cobalt monoboride (CoB) (No. 62), -1.2% uniaxial strain along [010]
functional: PBEsol
remark: doubtful
electronic density of states near the Fermi level (within about 0.2 eV): 0.240 states/eV per atom

ZrMoN2 (P-6m2), +1% biaxial strain in the (0001) plane
functional: PBEsol
electronic density of states near the Fermi level (within about 0.2 eV): 0.263 states/eV per atom
Fermi-surface average of v_F: 2.396 10⁵ m/s
E_strain: 3.644 meV per atom
average of the two in-plane principal stresses (tension taken as positive): 5.801 GPa